When an O atom (bonded to 2 In and 1 Ga; to 3 In and 1 Ga without the defect; 3.64 Å from the defect) at interstitial H (charge -1; as a hydroxyl; nearest metals Ga at 2.4 Å, Zn at 2.7 Å, In at 2.7 Å, Ga at 2.9 Å and Ga at 3.0 Å) in am-InGaZnO4 is calculated with r2SCAN (remark: not checked against measurements; a learned potential made the glass; metals trap two of the electrons, and in HSE06 such forms are almost never as stable as charge +1; includes a lasting rearrangement of the glass; without the cell's charged background, about 0.2 eV higher per unit of positive charge; with the core hole its sign may differ), the ΔEB(O 1s, initial state) with respect to the pristine-film O average is -0.05 eV and the initial-state contribution to the O 1s binding energy shift, referenced to the same atom with no defect present is -0.51 eV. When an O atom (bonded to 3 Ga; 2.47 Å from the defect) at an O vacancy holding two H (charge 0; as two H on metals; the missing O was bonded to 3 Ga; nearest metals Ga at 1.6 Å, Ga at 1.8 Å, Ga at 2.7 Å, Ga at 2.8 Å and Ga at 3.4 Å) in am-Ga2O3 is calculated with r2SCAN (remark: not checked against measurements; a learned potential made the glass; with the core hole its sign may differ), the ΔEB(O 1s, initial state) with respect to the pristine-film O average is 0.44 eV and the initial-state contribution to the O 1s binding energy shift, referenced to the same atom with no defect present is 0.34 eV. When an O atom (bonded to 4 In; 3.24 Å from the defect) at an O vacancy (charge 0; the missing O was bonded to 3 In; nearest metals In at 1.5 Å, In at 1.9 Å, In at 2.9 Å, In at 3.5 Å and In at 3.7 Å) in amorphous In-Ga-Zn-O (In:Ga:Zn = 4:1:1) is calculated with r2SCAN (remark: not checked against measurements; a learned potential made the glass; the structure isn't a minimum in HSE06; with the core hole its sign may differ), the ΔEB(O 1s, initial state) with respect to the pristine-film O average is -0.28 eV and the initial-state contribution to the O 1s binding energy shift, referenced to the same atom with no defect present is -0.07 eV. We ran r2SCAN on an O atom (bonded to 3 Ga; 3.71 Å from the defect) at interstitial H (charge +1; as a hydroxyl; nearest metals Ga at 2.3 Å, In at 2.5 Å, In at 2.5 Å, Ga at 2.7 Å and Ga at 2.9 Å) in amorphous In-Ga oxide (In:Ga = 1:2) (remark: not checked against measurements; a learned potential made the glass; without the cell's charged background, about 0.2 eV higher per unit of positive charge; with the core hole its sign may differ) and found that its ΔEB(O 1s, initial state) with respect to the pristine-film O average is -0.40 eV and its initial-state contribution to the O 1s binding energy shift, referenced to the same atom with no defect present is 0.14 eV. When an O atom (bonded to 1 In and 2 Ga; 2.74 Å from the defect) at an O vacancy (charge +2; the missing O was bonded to 2 In and 1 Ga; nearest metals In at 2.4 Å, In at 2.5 Å, Ga at 3.0 Å, In at 3.2 Å and Ga at 3.4 Å) in amorphous In-Ga-O with In:Ga = 3:1 is calculated with r2SCAN (remark: not checked against measurements; a learned potential made the glass; without the cell's charged background, about 0.2 eV higher per unit of positive charge; with the core hole its sign may differ), the ΔEB(O 1s, initial state) with respect to the pristine-film O average is 0.14 eV and the initial-state contribution to the O 1s binding energy shift, referenced to the same atom with no defect present is 0.13 eV. We ran r2SCAN on an O atom (bonded to 2 In and 1 Ga; 3.20 Å from the defect) at interstitial H (charge +1; as a hydroxyl; nearest metals Ga at 2.4 Å, Zn at 2.5 Å, Zn at 2.6 Å, Zn at 3.1 Å and Ga at 3.2 Å) in amorphous In-Ga-Zn oxide (In:Ga:Zn = 5:1:3) (remark: not checked against measurements; a learned potential made the glass; includes a lasting rearrangement of the glass; without the cell's charged background, about 0.2 eV higher per unit of positive charge; with the core hole its sign may differ) and found that its ΔEB(O 1s, initial state) with respect to the pristine-film O average is 0.07 eV and its initial-state contribution to the O 1s binding energy shift, referenced to the same atom with no defect present is 0.09 eV. When an O atom (neighbours Ga at 1.86 Å (which has 4 O), Ga at 1.88 Å (4 O), Zn at 2.02 Å (4 O); 3.78 Å from the defect) at an O vacancy (charge 0; the missing O was bonded to 1 Ga and 2 Zn; nearest metals Zn at 1.4 Å, Ga at 1.5 Å, Zn at 2.2 Å, Ga at 3.2 Å and Ga at 3.5 Å) in amorphous Ga-Zn oxide (Ga:Zn = 1:2) is calculated with r2SCAN (remark: not checked against measurements; a learned potential made the glass; with the core hole its sign may differ), the ΔEB(O 1s, initial state) with respect to the pristine-film O average is 0.44 eV and the initial-state contribution to the O 1s binding energy shift, referenced to the same atom with no defect present is -0.44 eV. When an O atom (bonded to 1 In and 3 Zn; 3.76 Å from the defect) at an O vacancy (charge +2; the missing O was bonded to 3 In and 1 Zn; nearest metals In at 2.0 Å, In at 2.2 Å, In at 2.6 Å, Zn at 2.8 Å and Zn at 2.9 Å) in amorphous In-Zn-O with In:Zn = 1:3 is calculated with r2SCAN (remark: not checked against measurements; a learned potential made the glass; includes a lasting rearrangement of the glass; without the cell's charged background, about 0.2 eV higher per unit of positive charge; with the core hole its sign may differ), the ΔEB(O 1s, initial state) with respect to the pristine-film O average is 0.34 eV and the initial-state contribution to the O 1s binding energy shift, referenced to the same atom with no defect present is -0.08 eV. When an O atom (bonded to 2 In and 1 Zn; 3.18 Å from the defect) at an O vacancy holding one H (charge +1; as H on metal; the missing O was bonded to 4 Zn; nearest metals Zn at 1.9 Å, Zn at 2.1 Å, Zn at 2.4 Å, Zn at 2.8 Å and Zn at 2.9 Å) in amorphous In-Ga-Zn-O (In:Ga:Zn = 1:1:4) is calculated with r2SCAN (remark: not checked against measurements; a learned potential made the glass; without the cell's charged background, about 0.2 eV higher per unit of positive charge; with the core hole its sign may differ), the ΔEB(O 1s, initial state) with respect to the pristine-film O average is 0.11 eV and the initial-state contribution to the O 1s binding energy shift, referenced to the same atom with no defect present is -0.22 eV. When an O atom (bonded to 1 In and 2 Ga; 3.68 Å from the defect) at interstitial H (charge +1; as a hydroxyl; nearest metals Ga at 2.4 Å, In at 2.6 Å, In at 2.7 Å, In at 2.9 Å and In at 3.0 Å) in amorphous In-Ga-Zn-O (In:Ga:Zn = 1:2:1) is calculated with r2SCAN (remark: not checked against measurements; a learned potential made the glass; without the cell's charged background, about 0.2 eV higher per unit of positive charge; with the core hole its sign may differ), the ΔEB(O 1s, initial state) with respect to the pristine-film O average is -0.12 eV and the initial-state contribution to the O 1s binding energy shift, referenced to the same atom with no defect present is -0.02 eV. When an O atom (bonded to 2 In and 1 Zn; 2.38 Å from the defect) at interstitial H (charge -1; as H on metal; nearest metals In at 1.8 Å, In at 2.2 Å, Zn at 2.4 Å, In at 2.5 Å and In at 3.1 Å) in amorphous In-Ga-Zn oxide (In:Ga:Zn = 4:2:3) is calculated with r2SCAN (remark: not checked against measurements; a learned potential made the glass; usually not the lowest form at this charge; without the cell's charged background, about 0.2 eV higher per unit of positive charge; with the core hole its sign may differ), the ΔEB(O 1s, initial state) with respect to the pristine-film O average is -0.34 eV and the initial-state contribution to the O 1s binding energy shift, referenced to the same atom with no defect present is -0.48 eV. When an O atom (bonded to 1 In, 1 Ga and 2 Zn; 3.06 Å from the defect) at an O vacancy (charge +2; the missing O was bonded to 1 In, 2 Ga and 1 Zn; nearest metals Ga at 2.1 Å, Ga at 2.2 Å, In at 2.7 Å, Ga at 3.0 Å and Zn at 3.1 Å) in amorphous In-Ga-Zn-O (In:Ga:Zn = 2:1:1) is calculated with r2SCAN (remark: not checked against measurements; a learned potential made the glass; includes a lasting rearrangement of the glass; without the cell's charged background, about 0.2 eV higher per unit of positive charge; with the core hole its sign may differ), the ΔEB(O 1s, initial state) with respect to the pristine-film O average is 0.08 eV and the initial-state contribution to the O 1s binding energy shift, referenced to the same atom with no defect present is 0.17 eV. When an O atom (bonded to 3 In and 1 Zn; 3.15 Å from the defect) at an O vacancy holding one H (charge +1; as H on metal; the missing O was bonded to 1 In and 3 Zn; nearest metals Zn at 1.8 Å, In at 2.1 Å, Zn at 2.4 Å, Zn at 2.4 Å and In at 3.6 Å) in amorphous In-Ga-Zn-O (In:Ga:Zn = 5:1:6) is calculated with r2SCAN (remark: not checked against measurements; a learned potential made the glass; without the cell's charged background, about 0.2 eV higher per unit of positive charge; with the core hole its sign may differ), the ΔEB(O 1s, initial state) with respect to the pristine-film O average is 0.48 eV and the initial-state contribution to the O 1s binding energy shift, referenced to the same atom with no defect present is 0.07 eV. When an O atom (bonded to 3 In and 1 Ga; 2.60 Å from the defect) at an O vacancy (charge 0; the missing O was bonded to 2 In and 2 Ga; nearest metals In at 2.1 Å, In at 2.1 Å, Ga at 2.1 Å, Ga at 2.4 Å and In at 3.5 Å) in amorphous In-Ga-Zn-O (In:Ga:Zn = 3:2:1) is calculated with r2SCAN (remark: not checked against measurements; a learned potential made the glass; with the core hole its sign may differ), the ΔEB(O 1s, initial state) with respect to the pristine-film O average is 0.26 eV and the initial-state contribution to the O 1s binding energy shift, referenced to the same atom with no defect present is 0.18 eV. We ran r2SCAN on an O atom (bonded to 3 In and 1 Zn; 3.07 Å from the defect) at interstitial H (charge -1; as H on metal; nearest metals In at 1.9 Å, In at 1.9 Å, In at 3.1 Å, Zn at 3.1 Å and Zn at 3.2 Å) in amorphous In-Zn-O with In:Zn = 1:2 (remark: not checked against measurements; a learned potential made the glass; usually not the lowest form at this charge; without the cell's charged background, about 0.2 eV higher per unit of positive charge; with the core hole its sign may differ) and found that its ΔEB(O 1s, initial state) with respect to the pristine-film O average is 0.06 eV and its initial-state contribution to the O 1s binding energy shift, referenced to the same atom with no defect present is -0.13 eV. When an O atom (bonded to 2 In and 2 Zn; 3.62 Å from the defect) at an O vacancy holding two H (charge +2; as one H on metal and a hydroxyl; the missing O was bonded to 3 In and 1 Zn; nearest metals Zn at 1.9 Å, In at 2.0 Å, In at 2.3 Å, In at 2.9 Å and Zn at 3.7 Å) in amorphous In-Ga-Zn oxide (In:Ga:Zn = 1:1:2) is calculated with r2SCAN (remark: not checked against measurements; a learned potential made the glass; without the cell's charged background, about 0.2 eV higher per unit of positive charge; with the core hole its sign may differ), the ΔEB(O 1s, initial state) with respect to the pristine-film O average is 0.47 eV and the initial-state contribution to the O 1s binding energy shift, referenced to the same atom with no defect present is 0.48 eV.